Ca3IrO6 (R-3) / HSE06 / calculated minimum direct band gap 2.25 eV